{"compound": "SiC", "space_group": "P-6m2", "method": "PET-OMAD-S (machine-learned potential)", "structural energy difference relative to the P63mc form [meV per atom]": 1297}